Computed values

r2SCAN run on tetragonal Ga2MgSrZn (I-4m2) finished: ρλ figure of merit for c-axis transport = 11.12 10⁻¹⁶ Ω m²
r2SCAN run on tetragonal tantalum diantimonide (TaSb2) (P4/nmm) finished: ρλ figure of merit for c-axis transport = 30.17 10⁻¹⁶ Ω m²
PBEsol run on tetragonal LaSnZn (P4/nmm), lattice parameters set to MgLaSn values finished: ρλ figure of merit for c-axis transport = 29.67 10⁻¹⁶ Ω m²
SOGGA run on tetragonal SiZn4 (I-42m), lattice parameters set to Au4Si values finished: ρλ figure of merit for c-axis transport = 7.403 10⁻¹⁶ Ω m²
r2SCAN run on rhombohedral Al4CoCu (R-3m), lattice parameters set to PtCuAl4 values finished: ρλ figure of merit for c-axis transport = 11.97 10⁻¹⁶ Ω m²
PBEsol run on tetragonal indium antimonide (InSb) (I4_1/amd) finished: ρλ figure of merit for c-axis transport = 7.810 10⁻¹⁶ Ω m²
r2SCAN run on trigonal Ni2Sn3 (P-3m1) finished: ρλ figure of merit for c-axis transport = 8.646 10⁻¹⁶ Ω m²
r2SCAN run on CaCu2Zn2B (P4/mmm), on the lattice of CaRu2Zn2B finished: ρλ figure of merit for c-axis transport = 37.30 10⁻¹⁶ Ω m²
r2SCAN run on Mo2Al (P63/mmc) finished: ρλ figure of merit for c-axis transport = 10.13 10⁻¹⁶ Ω m²
r2SCAN run on rhombohedral HfN2VZr (R3m), lattice parameters set to HfZrNbN2 values finished: ρλ figure of merit for c-axis transport = 9.038 10⁻¹⁶ Ω m²
PBEsol run on ZrTi (P-3m1), 2 + 2 superlattice finished: ρλ figure of merit for c-axis transport = 20.55 10⁻¹⁶ Ω m²
r2SCAN run on tetragonal Co2Ge2La (I4/mmm) finished: ρλ figure of merit for c-axis transport = 9.255 10⁻¹⁶ Ω m²
r2SCAN run on tetragonal InLuSc (P4/nmm) finished: ρλ figure of merit for c-axis transport = 30.33 10⁻¹⁶ Ω m²
r2SCAN run on tetragonal SnTeTi (P4/nmm) (remark: doubtful: two programs disagree under PBEsol) finished: ρλ figure of merit for c-axis transport = 373.9 10⁻¹⁶ Ω m²
r2SCAN run on hexagonal Cd5Pt (P-6m2) finished: ρλ figure of merit for c-axis transport = 12.01 10⁻¹⁶ Ω m²
BEEF-vdW run on In (R-3m) finished: ρλ figure of merit for c-axis transport = 6.859 10⁻¹⁶ Ω m²